Calculated properties

formula, symmetry, case, method, remark, result, expt.
ZrSiTe, P4/nmm, "neutral Te interstitial (Te_i), supercell of 24 atoms", DFT (PBEsol), -, largest shift of a host atom 2.207 Å, -
Ag3In, P-3m1, -, DFT (r2SCAN), -, calculated band gap 0.00 eV, -
MgO, Fm-3m, "(001) surface, 10.4 Å film", HSE06@PBE, -, calculated smallest direct gap 5.239 eV, "bulk MgO (Fm-3m): band gap 7.67 eV (ground-state structure, not zinc-blende; at Γ)"
RuNbO4, Cmmm, "neutral missing Ru atom (v_Ru), supercell of 24 atoms", DFT (PBE), -, density of states within about 0.4 eV of the Fermi level 0.582 states/eV per atom, -
Ca2PI(11-20) slab, R-3m, 8.6 Å thin film, DFT (PBE), -, surface energy 0.67 J/m2, -
ordered LiAlSi0.5Ge1.5O6, P1, -, HSE06@PBE, -, calculated band gap 5.47 eV, -
ordered Cd0.75Zn0.25S0.25Se0.75(010) slab, Cm, 10.4 Å thin film, hybrid DFT (HSE06), -, calculated band gap 2.55 eV, -
Na14Mn2O9, P-3, "O-site P (P_O) (site 3 of 3), site fraction 1/9", AM05+U, -, net spin moment of the cell 9 μB; largest spin moment on one atom 4.291 μB, -
MgZnO2, P4/mmm, "(110) surface, 6.4 Å film", PBE0@PBE, "doubtful: the step to a band edge, which was taken from another method's bands, may not hold here", ionization potential 6.34 eV, -
ordered Sn0.125Ge0.125Si0.75O2, Fmmm, -, SevenNet-l3i5 (machine-learned potential), -, formation energy -2.26 eV/atom, -
GaAl2PAs2, I-4m2, -, DFT (PBE), -, electron effective mass 0.12 m_e, -
monoclinic HfO2(001) slab, P2_1/c, 10.4 Å thin film, DFT (r2SCAN), "doubtful: the cells may differ in a second way, such as a distortion that only some of them made, so their differences needn't come from the stated change", electron affinity 3.17 eV, HfO2 (phase not stated): electron affinity 2.5 eV